A film, in (001) orientation, of calcium fluorotitanate (film thickness ~8 Å) was studied in TASK, where its calculated lowest direct bandgap equals 6.123 eV.
Within DFT (r2SCAN), a (112̄0)-oriented surface of Ga₅N₂As₂Sb (R3m, no. 160) (5.6 Å thick layer) is found to have a γ_surf of 0.35 J m⁻².
Within SevenNet-0 (machine-learned potential), Lu2Zr2O7 (C2/m) is found to have an E_form of -3.46 eV/atom.
Within DFT (r2SCAN), GeSiO4 (Pmmm) is found to have an effective mass of electrons of 0.37 m0.
Within DFT (LDA), a film, in (100) orientation, of PtSnSe (approx. thickness 9 Å, Si instead of the outermost Sn) is found to have an ionization potential (IP) of 5.15 eV.
Within OFR2, hafnium substituting for tantalum (HfTa) in Ta₄Mo₅ (I4/mmm, no. 139) (1 of 12 replaced) is found to have a density of states within about 0.4 eV of the Fermi energy of 0.717 states/eV per atom.
A (100)-oriented surface of Pb₄CdS₅ (Immm, no. 71) (4.1 Å thick layer) was studied in DFT (r2SCAN) (remark: doubtful: the cells may differ in a second way, such as a distortion that only some of them made, so their differences needn't come from the stated change), where its calculated lowest direct bandgap equals 2.051 eV.
Within hybrid DFT (HSE06), neutral antisite cobalt on the nickel sublattice (CoNi) in Co₅Ni₂Al₇ (C2/m, no. 12) (28-atom supercell) is found to have a density of states within about 0.4 eV of the Fermi energy of 0.285 states/eV per atom, an electron spin polarization in an energy window around E_F of 1.10 %, a net spin magnetization integrated over the cell of 9.008 Bohr magnetons and a highest spin moment of any atom of 1.212 Bohr magnetons.
Within GAM, Ti₄IrCo (P4/mmm, no. 123) (remark: doubtful: it includes the strain energy of another functional's geometry) is found to have an E_form of -0.38 eV/atom.
Au4Zn (R-3m) was studied in hybrid DFT (HSE06), where its calculated energy band gap equals 0.00 eV.
Be₈Se₅O₃ (Cm, no. 8) was studied in DD-RSH-CAM, where its calculated energy band gap equals 3.24 eV.
Tantalum substituting for indium (TaIn) in zinc-blende indium(III) phosphide (1 of 16 replaced) was studied in DFT (PBEsol), where its net spin magnetization integrated over the cell equals 1.926 Bohr magnetons and its highest spin moment of any atom equals 0.894 Bohr magnetons.
Within r2SCAN+D3(BJ), Ga₂TeSe₄ (C2/m, no. 12) is found to have a harmonic mean of the directional hole effective masses of 0.512 m0, a G_H of 15.05 GPa, an isotropic Young's modulus in the Voigt–Reuss–Hill (VRH) scheme of 36.69 GPa and a Hill-averaged Poisson ratio of 0.219.
CaMg₂S₃ (P3̄m1, no. 164) was studied in PBEsol+U, where its calculated maximum gap around the Fermi energy equals 2.695 eV and its calculated HOMO-LUMO gap equals 2.695 eV.
Within HSE03, Mg substituting for Ag in KAgSiF6 (P312) (1 in 6) (remark: doubtful: the result may have an error that comes from the set-up or the analysis) is found to have a highest spin moment of any atom of 0.147 Bohr magnetons.
Sn₆Se₁₁S (Cm, no. 8) was studied in rev-vdW-DF2, where its mixing enthalpy with respect to R3̄m SnS₂ and R3̄m SnSe₂ equals 2.479 meV/atom.